H transfer to the surface (SiH2I2* → SiHI2* + H*) on the Si-terminated TaSi2(10-12) slab with a preadsorbed Br layer of 7.9 atoms nm⁻², cell cross-section 1.53 nm^2 / rev-vdW-DF2 (remark: not checked against measurements; the surface itself rearranges; an adsorbed state may be short-lived; it may split as it lands; the layer has a lower arrangement that the search missed; may include a further rebuilding of the surface) / energy change of the surface reaction, each species adsorbed on its own: 0.50 eV
GaN, Mn–vacancy complex (Mn_Ga–V_Ga), charge -2, spin 3/2, about Cs symmetry, nucleus: Ga with 4 N at 1.94 to 1.96 Å, 3.21 Å from the atom with the most spin, mean of 2 alike / hybrid DFT (HSE06) (remark: may be spin-contaminated; the isotropic part lacks core polarization) / A_iso(⁶⁹Ga): 7.24 MHz / ⁶⁹Ga anisotropic hyperfine parameter b (A∥ = a + 2b): 0.61 MHz
amorphous oxide of In and Zn in the atomic ratio 1:5, In atom (bonded to 4 O and 1 H; to 5 O without the defect; 1.89 Å from the defect) at an O vacancy with one H 2.6 Å away (charge +1; as H on metal; the missing O was bonded to 1 In and 3 Zn; the metals nearest to the vacant site are Zn at 2.4 Å, Zn at 2.6 Å, Zn at 2.7 Å, In at 2.9 Å and Zn at 3.1 Å) / LAK on r²SCAN geometries (remark: such values missed their lab check, which had only other elements; a learned potential made the glass; includes a lasting rearrangement of the glass) / ¹¹⁵In NMR quadrupolar coupling parameter C_Q: 195 MHz
cyclo[C(CH2)CCCHCH]* → cyclo[C(CH)CCCHCH]* + H* step on D0₂₃-ZrAl3(110) (Al termination) / r²SCAN+rVV10//rev-vdW-DF2 (remark: not checked against measurements) / energy change of the surface reaction, each species adsorbed on its own: 0.19 eV
clean GaAs(111)A-(2×2) surface, neutral Si atom on As's site, periodic surface cell, 1.66 nm² / rev-vdW-DF2//r²SCAN+rVV10 (remark: r2SCAN+rVV10 missed its lab check; a carrier lies partly on the slab's underside) / segregation energy from the sixth atomic layer to the second atomic layer (a fourfold site), negative if favourable: 0.03 eV / segregation energy from the sixth atomic layer to the second atomic layer (a threefold site), negative if favourable: 0.26 eV / E_seg, 6th → 4th layer (negative if favorable): -0.03 eV
Ge atom at the Σ3 twist boundary on the (110) plane of bcc Mo, 1 solute atom per 0.84 nm² / DFT (r2SCAN) (remark: only its sign was checked against measurements) / Δ(2γ_int) per solute atom in the Rice-Wang model, solute at its most stable site on either fracture surface (negative = embrittling): -1.44 eV / Δ(2γ_int), solute at its most stable site on either fracture surface: -0.27 J m-2
F-terminated amorphous Al2O3 (7.2 F nm⁻²), F atom (bonded to C; one of 6 alike) of intact adsorbed hexafluoroacetylacetone (enol), θ = 0.90 nm⁻² / PBEsol ΔSCF on r²SCAN+rVV10 geometries (remark: not checked against measurements; one small patch, and a learned potential made the glass; the surface is metastable, as it has a lower form) / F 1s binding energy shift with respect to F bonded to C in Hhfac vapor, average of 6 like atoms: 0.14 eV
amorphous In-Ga-Zn-O (In:Ga:Zn = 2:3:1), Zn atom (bonded to 4 O; 3.82 Å from the defect) at an O vacancy (charge +2; the missing O was bonded to 2 In and 2 Ga; nearest metals Ga at 2.4 Å, In at 2.5 Å, Ga at 2.6 Å, In at 2.9 Å and In at 3.6 Å) / DFT (r2SCAN) (remark: not checked against measurements; a learned potential made the glass; without the cell's charged background, about 0.2 eV higher per unit of positive charge; with the core hole its sign may differ) / initial-state Zn 1s core-level binding energy shift relative to the Zn average in the defect-free film: -0.14 eV / initial-state Zn 1s core-level binding energy shift relative to the same atom in the defect-free structure: 0.15 eV
gaseous BMe2(Me-amd), name: (N,N'-dimethylacetamidinato)dimethylborane / ωB97X-D3(BJ) / zero-point energy E_ZP: 5.745 eV
CuAu-ordered AlAs2Ga, Fe substituting for Al (Fe_Al), ordered phase of the alloy / r²SCAN with HSE06 band edges (remark: unreliable, as a larger cell changes the relaxation energy greatly; this method missed its lab check on levels) / reorganization energy for electron capture by the q = 0 defect: 0.15 eV / ⟨ħω⟩ (e⁻ capture, initial q = 0): 24 meV
bare InP(110) following bromine adsorption, 16.3 × 10¹⁴ cm⁻² Br added, 1.47 nm^2 surface supercell / r²SCAN+rVV10 (remark: a lower structure may exist; a rebuilt layer, which a real surface needn't reach) / broken back-bond count per simulation cell: 26
amorphous SiO2 with 4.1 OH per nm², band of the bend of OH bonded to Si (mixed with the Si-O stretch of OH bonded to Si; motion of the slab's own bonds; the lower in wavenumber of 2 such; one mode per cell) at the reacting site after the step O-H* + Si(nPr)(OMe)3 → O-Si(OMe)3* + C3H8, 1.5 nm² cell / DFT (PBEsol) (remark: not checked against measurements; one small patch, and a learned potential made the glass; the product may have lower forms; rough, from few k-points) / IR intensity per cell summed over both in-plane directions: 5.9 km/mol
aqueous protolytic equilibrium [ScCl(H2O)5]²⁺ ⇄ [ScCl(OH)(H2O)4]⁺ + H⁺ / r²SCAN-D4/SMD//B3LYP-D4 with 12 explicit outer waters (remark: the same calculation in ωB97M-V/SMD missed its lab check; the method's mean absolute error on like measurements is 2.6 log units) / pKa value at 25 °C: 1.7
ScF3(100) at its sixfold site, ligand transfer F* + Si(CH3)4 → CH3* + SiF(CH3)3, which hands CH3 to a top Sc atom (originally bonded to 6 F), 1.62 nm² cell / HSE06-D3(BJ)//r²SCAN+rVV10 (remark: not checked against measurements) / binding energy of the reactant on the surface before reaction (negative if bound): -0.89 eV / E_rxn, isolated reactants to isolated products: 1.30 eV / reaction energy to the adsorbed products, referenced to the separated reactants, excluding desorption: 0.45 eV / desorption energy (E_des) of the gas-phase product: 0.85 eV / reaction energy from the separated reactants to the separated products, in the surface's lowest form found: 0.99 eV
the reaction SiHCl3* → SiHCl2* + Cl* on Ru/Si-terminated CsCl-type RuSi(110) precovered with 16.5 Ru per nm², 0.97 nm² cell / harmonic transition-state theory on RPBE//rev-vdW-DF2 (remark: the program warned about an electronic state; an adsorbed state may be short-lived; it may split as it lands; the saddle is mainly another motion than the bond's breaking; further bonds break past the saddle; the reactant is unbound in this method, so this means little) / base-10 logarithm of the forward reaction rate constant in s⁻¹ at 200 °C: 10.5 / base-10 logarithm of the forward reaction rate constant in s⁻¹ at 300 °C: 10.9 / base-10 logarithm of the forward reaction rate constant in s⁻¹ at 400 °C: 11.1
a CuInP2S6-type monolayer of AgSbP2S6, relaxed from a polar start / DFT (LDA) (remark: the same calculation in r2SCAN+rVV10 missed its lab check; another form is lower than the polar one) / height of the mobile cation above the layer's middle: 0.459 Å
GaAlAs2 (P-4m2) with Te on 1.56% of the As sites (3.4×10²⁰ cm⁻³), ordered alloy, periodic array of neutral dopants, at the undoped r2SCAN lattice, no spin-orbit coupling / LAK on r²SCAN geometries (remark: not checked against measurements; the sampled k-points may miss some valleys) / Fermi energy measured from the bottom of the conduction band: 0.307 eV
amorphous oxide of In and Zn in the atomic ratio 2:1, O atom (neighbours In at 2.14 Å (which has 5 O), In at 2.17 Å (6 O), In at 2.19 Å (5 O), In at 2.25 Å (5 O); 2.91 Å from the defect) at an O vacancy (charge +2; the missing O was bonded to 2 In and 2 Zn; nearest metals Zn at 2.0 Å, In at 2.2 Å, Zn at 2.3 Å, In at 2.4 Å and In at 3.6 Å) / DFT (r2SCAN) (remark: not checked against measurements; a learned potential made the glass; includes a lasting rearrangement of the glass; without the cell's charged background, about 0.2 eV higher per unit of positive charge; with the core hole its sign may differ) / initial-state O 1s core-level binding energy shift relative to the O average in the defect-free film: 0.72 eV / initial-state O 1s core-level binding energy shift relative to the same atom in the defect-free structure: 0.76 eV
Br-doped ZnTe (F-43m, 6.25% of Te sites substituted, 1.1×10²¹ cm⁻³), periodic dopant array, charge state q = 0, cell fixed to the undoped r2SCAN+rVV10 lattice, no SOC / TASK on r²SCAN geometries (remark: the same calculation in HSE06 missed its lab check; the band is ill-defined at some k-points; the mass is rough, as the band is strongly mixed; the sampled k-points may miss some valleys) / optical m* for n-type carriers: 0.334 m0 / plasma energy E_p without background dielectric screening: 2.14 eV
0.25 ML O(fcc)/Ir(111)-(2×2), surface Ir atom (bonded to 9 Ir, and to F of the adsorbate; 1.3 Å below the adsorbate-free surface's top heavy atom) beside intact adsorbed SiMe3F, θ = 0.98 nm⁻² / r²SCAN ΔSCF on r²SCAN+rVV10 geometries (remark: its lab check passed, but had no case like this) / binding energy of the Ir 4f7/2 photoemission line (zero at the Fermi level, calibrated using one measured line): 60.27 eV / XPS chemical shift of Ir 4f7/2 from the substrate component: -0.54 eV / initial-state contribution to the Ir 4f7/2 core-level shift relative to the substrate peak: -0.51 eV / core-hole screening contribution to the Ir 4f7/2 BE shift relative to the substrate signal: -0.03 eV
amorphous oxide of Ga and Zn in the atomic ratio 1:1, O atom (bonded to 1 Ga and 3 Zn; 3.48 Å from the defect) at an O vacancy (charge 0; the missing O was bonded to 2 Ga and 1 Zn; nearest metals Ga at 1.2 Å, Ga at 1.6 Å, Zn at 2.1 Å, Zn at 2.8 Å and Ga at 3.2 Å) / LAK on r²SCAN geometries (remark: such values missed their lab check; a learned potential made the glass) / nuclear quadrupole coupling constant C_Q of ¹⁷O: 3.16 MHz
zb-ZnS(110), bare, etch step *SH + *SH → *S + H2S(g) (H2S forming from SH and a neighbouring SH; once the site has reacted with 2 HF), 1.22 nm^2 surface supercell / RPBE//r²SCAN+rVV10 (remark: not checked against measurements; a higher saddle may lie on the way; a lower path may exist; the initial surface may have a lower form; the saddle covers only a later part of the step; the saddle covers only part of the step; the saddle may be that of another motion) / E_a,rev (from the adsorbed products): 1.87 eV
Co_2/H:Ge(100)-(2×1), each dimer atom singly H-capped, energetically lowest form found, including reactive binding to the surface / HSE06+D3(BJ)//r²SCAN+rVV10 (remark: the same calculation in r2SCAN+rVV10 missed its lab check; an atom lies within the surface; includes the cost of raising sunken adatoms to the surface; it reacts with the surface, and a lower structure may well be missing) / E_b = [n E_adatom/slab − E_cluster/slab − (n − 1) E_slab]/n: 0.55 eV
all-amorphous HfO2-on-InGa3Zn2O8 stack, O atom (bonded to 3 Hf at 2.09 to 2.34 Å and 1 In at 2.38 Å; 2.5 Å from the defect's centre; 0.5 Å into the amorphous HfO2 from the interface) at an O vacancy (charge +2; 2.0 Å into the amorphous HfO2 from the interface) in a stack / r²SCAN ΔSCF on HSE06 geometries (remark: atoms' shifts narrowly missed their lab check; one small model of the interface) / defect-induced shift in the O 1s binding energy of the same atom: 0.74 eV